{"compound": "Ca3MgC8", "space_group": "Immm", "method": "AM05", "remark": "doubtful: it includes the strain energy of another functional's geometry", "MgC2–CaC2 mixing energy (P42/mnm endmembers as reference) [meV/atom]": 30.74}